First-principles data

free-standing TiO2(001) thin film (rutile, P42/mnm, 10 cation layers), in-plane lattice relaxed, with areas as cut, bare by one-shot HSE06 on r2SCAN+rVV10 orbitals and geometries (remark: not checked against measurements; these methods wrongly put other TiO2 phases below rutile) -> total energy referenced to the bulk rutile structure (space group P42/mnm) 344.2 meV per cation